[r2SCAN+rVV10] hydroxylated α-Al2O3(0001) (15.3 bridging OH/nm²), surface O atom (bonded to H and 2 Al, and to Al of the adsorbate; donating 2 H bonds to O; level with the adsorbate-free surface's top heavy atom) beside intact adsorbed AlMe, surface coverage 0.73 nm⁻² (remark: at best metastable, as a reacted form is lower; a bond of the surface opens): interatomic distance between bonded O and H atoms = 0.98 angstrom, smallest bonded O–Al distance = 1.85 angstrom, O-Al bond length (max) = 2.03 angstrom, substrate–adsorbate bond distance d(O–Al) = 2.05 angstrom, shortest donated H···O hydrogen-bond length = 2.02 angstrom
[r2SCAN+rVV10] hydroxylated monoclinic HfO2(-111), with 2.3 terminal OH and 2.3 bridging OH per nm², O atom (bonded to H and C; donating an H bond to O) of intact adsorbed EtCOOH, coverage 0.76 per nm² (remark: at best metastable, as a reacted form is lower): interatomic distance between bonded O and H atoms = 1.09 angstrom, interatomic distance between bonded O and C atoms = 1.28 angstrom, H···O hydrogen-bond length (as donor) = 1.36 angstrom, z coordinate relative to the highest non-hydrogen atom of the slab without adsorbate = 1.8 angstrom
[r2SCAN+rVV10] 4H-SiC(0001) surface whose top silicon atoms each carry one chemisorbed OH, surface O atom (bonded to H and Si, and to Hf of the adsorbate; donating an H bond to O; level with the adsorbate-free surface's top heavy atom; one of 3 alike) beside intact adsorbed HfF4, surface coverage 1.02 nm⁻² (remark: an idealized termination): interatomic distance between bonded O and H atoms = 0.98 angstrom, interatomic distance between bonded O and Si atoms = 1.68 angstrom, substrate–adsorbate bond distance d(O–Hf) = 2.40 angstrom, H···O hydrogen-bond length (as donor) = 2.16 angstrom
[r2SCAN+rVV10] a-SiO2 with OH coverage of 4.1 nm⁻², surface O atom (bonded to H and Si, and to Hf of the adsorbate; 0.3 Å below the adsorbate-free surface's top heavy atom) beside the adsorbed product of the step O-H* + O-Hf(OMe)3* → (O)2Hf(OMe)2* + MeOH (earlier: Hf(OMe)4 monomer binds at O-H and loses OMe as MeOH), surface coverage 0.69 nm⁻² (remark: one small patch, and a learned potential made the glass; the surface is metastable, as it has a lower form; the product may have lower forms): interatomic distance between bonded O and H atoms = 0.97 angstrom, interatomic distance between bonded O and Si atoms = 1.68 angstrom, substrate–adsorbate bond distance d(O–Hf) = 2.40 angstrom
[r2SCAN+rVV10] β-Si3N4(0001) with 6.0 Si-H and 6.0 NH per nm², O atom (in OH; bonded to H, and to Si of the surface; donating an H bond to N) of reacted atomic O (turned into OH (with H from the slab, on Si)), surface coverage 0.67 nm⁻² (remark: other products may be lower): interatomic distance between bonded O and H atoms = 0.97 angstrom, d(O–Si_surf) = 1.64 angstrom, H···N hydrogen-bond length (as donor) = 2.01 angstrom, z coordinate relative to the highest non-hydrogen atom of the slab without adsorbate = 1.2 angstrom
[r2SCAN+rVV10] AlN(0001) with 75% OH and 25% H2O on the top-layer Al sites, surface O atom (bonded to H and Al, and to Hf of the adsorbate; donating an H bond to Cl; 0.1 Å below the adsorbate-free surface's top heavy atom; one of 3 alike) beside intact adsorbed HfCl4, surface coverage 1.00 nm⁻² (remark: the slab has an unscreened polarization field; the surface is metastable, as it has a lower form; at best metastable, as a reacted form is lower; a bond of the surface opens): interatomic distance between bonded O and H atoms = 0.98 angstrom, interatomic distance between bonded O and Al atoms = 1.77 angstrom, substrate–adsorbate bond distance d(O–Hf) = 2.21 angstrom, H···Cl hydrogen-bond length (as donor) = 2.10 angstrom
[r2SCAN+rVV10] monoclinic ZrO2(-111) hydroxylated to 4.5 bridged OH groups/nm², O atom (in C6H18N3O3Zr; bonded to H and O; accepting an H bond from O, donating an H bond to O) of the adsorbed product of the step O-Zr(NMe2)3* + O3 → O-Zr(NMe2)2(NMeCH2-OOOH)* (earlier: Zr(NMe2)4 binds at O-H and loses NMe2 as HNMe2), surface coverage 0.75 nm⁻² (remark: the product may have lower forms): interatomic distance between bonded O and H atoms = 0.99 angstrom, bond distance R(O–O) = 1.43 angstrom, H···acceptor distance of the hydrogen bond accepted from O = 1.86 angstrom, H···O hydrogen-bond length (as donor) = 1.96 angstrom, z coordinate relative to the highest non-hydrogen atom of the slab without adsorbate = 1.2 angstrom
[r2SCAN+rVV10] (111) surface of TiN with a full oxygen overlayer where the next nitrogen layer would lie and hydrogen on every third oxygen atom, surface O atom (bonded to H and 3 Ti; donating an H bond to Br; level with the adsorbate-free surface's top heavy atom) beside reacted HBr (split into Br (with no bond to the surface) and H (on O)), surface coverage 1.08 nm⁻² (remark: an idealized termination; other products may be lower): interatomic distance between bonded O and H atoms = 1.06 angstrom, smallest bonded O–Ti distance = 2.06 angstrom, O-Ti bond length (max) = 2.08 angstrom, H···Br hydrogen-bond length (as donor) = 1.89 angstrom
[r2SCAN+rVV10] a-InGaZnO4 with OH coverage of 6.9 nm⁻², surface O atom (bonded to H, and to C of the adsorbate; donating an H bond to O; 1.2 Å above the adsorbate-free surface's top heavy atom) beside reacted CO2 (turned into CHO3 (with OH from the slab, on In and Zn)), surface coverage 0.86 nm⁻² (remark: one small patch, and a learned potential made the glass; the surface is metastable, as it has a lower form; other products may be lower): interatomic distance between bonded O and H atoms = 1.01 angstrom, substrate–adsorbate bond distance d(O–C) = 1.31 angstrom, H···O hydrogen-bond length (as donor) = 1.59 angstrom
[r2SCAN+rVV10] pristine copper (100) substrate, O atom (bonded to H and C, and to Cu of the surface) of intact adsorbed EtOH, surface coverage 0.99 nm⁻²: interatomic distance between bonded O and H atoms = 0.97 angstrom, interatomic distance between bonded O and C atoms = 1.45 angstrom, d(O–Cu_surf) = 2.16 angstrom, z coordinate relative to the highest non-hydrogen atom of the slab without adsorbate = 2.2 angstrom